{"compound": "In6Ni4La", "space_group": "I-42m, No. 121", "system": "(001) surface, 4.7 Å thick film", "method": "HSE06", "remark": "doubtful: it includes the strain energy of another functional's geometry", "surface energy γ [J m-2]": 1.18}
{"compound": "TlRbS", "space_group": "P3m1, No. 156", "system": "(11-20) surface, 10.7 Å thick film", "method": "MACE-MPA-0+D3(BJ) (machine-learned potential)", "surface energy γ [J m-2]": 0.36}
{"compound": "Pt2FeV", "space_group": "Pmmn, No. 59", "system": "(100) surface, 8.6 Å thick film", "method": "r2SCAN", "remark": "doubtful: it includes the strain energy of another functional's geometry", "surface energy γ [J m-2]": 1.90}
{"compound": "PtAg", "space_group": "R-3m", "system": "(10-11) surface, 9.6 Å film", "method": "HSE06", "remark": "doubtful: it includes the strain energy of another functional's geometry", "surface energy γ [J m-2]": 1.24}
{"compound": "Al5P2Sb3", "space_group": "Imm2", "system": "(100) surface, 4.2 Å film", "method": "r2SCAN", "surface energy γ [J m-2]": 0.58}
{"compound": "ZrTiAg", "space_group": "P4/nmm", "system": "(110) surface, 9.8 Å film", "method": "LDA", "remark": "doubtful: it includes the strain energy of another functional's geometry", "surface energy γ [J m-2]": 2.03}
{"compound": "BeZn2STe2", "space_group": "P63mc", "system": "(10-10) surface, 6.9 Å film", "method": "MACE-MPA-0 (machine-learned potential)", "surface energy γ [J m-2]": 0.17}
{"compound": "Ti2RuNi2Al5", "space_group": "P4/mmm", "system": "(101) surface, 8.6 Å film", "method": "HSE06", "remark": "doubtful: it includes the strain energy of another functional's geometry", "surface energy γ [J m-2]": 2.41}
{"compound": "Rh3Ti", "space_group": "P63/mmc, No. 194", "system": "(0001) surface, 10.8 Å thick film", "method": "PBEsol", "surface energy γ [J m-2]": 2.40}
{"compound": "Sc4HfNi5", "space_group": "P4/mmm", "system": "(110) surface, 8.8 Å film", "method": "PBEsol", "surface energy γ [J m-2]": 1.50}
{"compound": "ScYAs", "space_group": "P4/nmm, No. 129", "system": "(001) surface, 15.5 Å thick film", "method": "PBEsol", "surface energy γ [J m-2]": 1.04}
{"compound": "Y2Fe2CSn2", "space_group": "C2/m", "system": "(010) surface, 10.1 Å film", "method": "PBEsol", "surface energy γ [J m-2]": 1.82}
{"compound": "La6Ag2Zn", "space_group": "P-3m1", "system": "(11-20) surface, 10.9 Å film", "method": "r2SCAN+rVV10", "surface energy γ [J m-2]": 0.86}
{"compound": "Ni2CoV3", "space_group": "P4/mmm, No. 123", "system": "(110) surface, 3.5 Å thick film", "method": "PBEsol", "surface energy γ [J m-2]": 2.92}
{"compound": "MoSc2O6", "space_group": "P42/mnm, No. 136", "system": "(001) surface, 4.6 Å thick film", "method": "r2SCAN", "surface energy γ [J m-2]": 1.70}
{"compound": "ZnRu2W", "space_group": "P4/mmm, No. 123", "system": "(110) surface, 8.6 Å thick film", "method": "HSE06", "remark": "doubtful: it includes the strain energy of another functional's geometry", "surface energy γ [J m-2]": 2.63}
{"compound": "silver thiogallate", "space_group": "Pna21, No. 33", "system": "(010) surface, 7.9 Å thick film", "method": "PET-OMAD-S (machine-learned potential)", "surface energy γ [J m-2]": 0.37}
{"compound": "CuNaBrI", "space_group": "P3m1, No. 156", "system": "(11-20) surface, 8.7 Å thick film", "method": "r2SCAN", "surface energy γ [J m-2]": 0.13}
{"compound": "CdGeN2", "space_group": "I-42d", "system": "(110) surface, 8.6 Å film", "method": "r2SCAN+D3(BJ)", "surface energy γ [J m-2]": 1.89}
{"compound": "Al2PtSrSi", "space_group": "I4mm, No. 107", "system": "(100) surface, 10.5 Å thick film", "method": "HSE06", "remark": "doubtful: it includes the strain energy of another functional's geometry", "surface energy γ [J m-2]": 1.17}
{"compound": "Hg2Cd3S3Se2", "space_group": "C2, No. 5", "system": "(100) surface, 9.4 Å thick film", "method": "PET-MAD-S 1.6 (machine-learned potential)", "surface energy γ [J m-2]": 0.53}
{"compound": "Ti5C4O", "space_group": "Immm", "system": "(001) surface, 15.2 Å film", "method": "LDA", "remark": "doubtful: it includes the strain energy of another functional's geometry", "surface energy γ [J m-2]": 3.89}
{"compound": "MnTlSbI6", "space_group": "P312, No. 149", "system": "(11-20) surface, 7.5 Å thick film", "method": "r2SCAN+rVV10", "remark": "doubtful: it includes the strain energy of another functional's geometry", "surface energy γ [J m-2]": 0.15}
{"compound": "Be2LiNaAs2", "space_group": "P-3m1, No. 164", "system": "(11-20) surface, 5.7 Å thick film", "method": "TPSS", "remark": "doubtful: it includes the strain energy of another functional's geometry", "surface energy γ [J m-2]": 0.76}